Simulation summary

lutetium cobalt germanide Lu₄Co₇Ge₆ in Im3̄m, #229 by PBE -> net magnetic moment μ 0.0 Bohr magnetons per atom
niobium nickel germanide Nb₉Ni₄Ge in I4/mcm, #140 by PBE -> lattice parameter a 13.23 Å, lattice parameter c 5.073 Å
AgCuPdSn in F-43m by PBEsol -> cell volume per atom 16 Å3/atom
titanium dioxide in P3₂21, #154, (0001) plane strained biaxially by -1.6% by PBE -> strain component in the direction normal to (0001) 2.077 %